At the DD-PBE0 on HSE06 geometries level, an Ag dopant on a Si site in 4H-carborundum (4H polytype, charge +1, spin 1, on the hexagonal site of Si, about C1 symmetry, nucleus: C with 4 Si at 1.88 to 1.89 Å, 2.9 Å from the atom with the most spin, mean of 2 alike) shows a carbon-13 contact hyperfine coupling of 6.24 MHz, a ¹³C anisotropic hyperfine parameter b (A∥ = a + 2b) of 2.16 MHz and an integrated spin magnetization in the atom's Voronoi volume of 0.039 electrons. According to r²SCAN on HSE06 geometries, a C dopant on an O site adjacent to a Nb dopant on a Zr site in monoclinic zirconium oxide (charge 0, spin 1/2, on the O site with 4 Zr at a mean 2.21 Å, about C1 symmetry, nucleus: C with 1 Nb at 2.01 Å and 3 Zr at 2.27 to 2.38 Å, part of the defect and with the most spin) (remark: this charge is never the stable one; in a test radical the isotropic part was over 25% off the all-electron value) has a carbon-13 contact hyperfine coupling of 82.3 MHz and a ¹³C anisotropic hyperfine parameter b (A∥ = a + 2b) of 58.1 MHz. At the hybrid DFT (HSE06) level, a Sn-vacancy complex in C (carbon) (No. 227) (charge 0, spin 1, about D3d symmetry, nucleus: C with 3 C at 1.51 Å and 1 Sn at 2.09 Å, with the most spin, mean of 6 alike) shows a carbon-13 contact hyperfine coupling of 40.2 MHz, a ¹³C anisotropic hyperfine parameter b (A∥ = a + 2b) of 14.7 MHz, an integrated spin magnetization in the atom's Voronoi volume of 0.247 electrons, an integrated s spin density inside the atomic PAW sphere of 0.016 electrons and a p contribution to the site's PAW-sphere spin magnetisation of 0.160 electrons. According to hybrid DFT (HSE06), C on O's site next to Lu on Hf's site in monoclinic HfO2 (P21/c) (charge 0, spin 1/2, on the O site with 3 Hf at a mean 2.08 Å, about C1 symmetry, nucleus: C with 1 O at 1.47 Å and 2 Hf at 2.14 to 2.22 Å, part of the defect and with the most spin) has a carbon-13 contact hyperfine coupling of 81.9 MHz, a ¹³C anisotropic hyperfine parameter b (A∥ = a + 2b) of 64.7 MHz, an integrated spin magnetization in the atom's Voronoi volume of 0.723 electrons, an integrated s spin density inside the atomic PAW sphere of 0.024 electrons and a p contribution to the site's PAW-sphere spin magnetisation of 0.348 electrons. At the hybrid DFT (HSE06) level, a C dopant on an O site adjacent to a Ge dopant on an Al site in corundum (aluminium oxide) (charge +1, spin 1, about C1 symmetry, nucleus: C with 1 Ge at 1.86 Å and 3 Al at 1.98 to 2.19 Å, part of the defect and with the most spin) shows a carbon-13 contact hyperfine coupling of 31.6 MHz, a ¹³C anisotropic hyperfine parameter b (A∥ = a + 2b) of -35.4 MHz, an integrated spin magnetization in the atom's Voronoi volume of 1.442 electrons, an integrated s spin density inside the atomic PAW sphere of 0.036 electrons and a p contribution to the site's PAW-sphere spin magnetisation of 0.774 electrons. According to r²SCAN on HSE06 geometries, C on O's site next to Sn on In's site in bixbyite In2O3 (Ia-3) (charge 0, spin 1/2, on the In site with 6 O at a mean 2.18 Å, about C1 symmetry, nucleus: C with 1 Sn at 2.12 Å and 3 In at 2.15 to 2.40 Å, part of the defect and with the most spin) (remark: in a test radical the isotropic part was over 25% off the all-electron value) has a carbon-13 contact hyperfine coupling of 126 MHz and a ¹³C anisotropic hyperfine parameter b (A∥ = a + 2b) of 59.2 MHz.